{"compound": "interstitial O at the coincidence interface of Al₃Sc(111) with N-terminated wurtzite AlN(0001̄)", "system": "most stable interstitial configuration, interfacial area of 1.16 nm² per solute, 4:13 surface-cell matching, rotated 13.9°, strains of 3.2% and 3.2% applied to AlN", "method": "r²SCAN", "remark": "not checked against measurements; an idealized interface, with no sites tried inside the AlN", "segregation energy from an interstitial site in bulk Al3Sc (negative if bound) [eV]": -1.88}